Calculated properties

| Compound | Space group | Method | B_0 [GPa] |
|---|---|---|---|
| Hf₂Zr₂Al₃ | P6/mmm | PET-OMat-S (machine-learned potential) | 103 |